Calculated properties

1. Sc2AlN3 (space group Pmmn): PET-OMAD-S (machine-learned potential) E_form -1.8 eV/atom
2. monoclinic KRbLaYS₄ (space group P2/m, no. 10): MACE-MPA-0 (machine-learned potential) E_form -1.9 eV/atom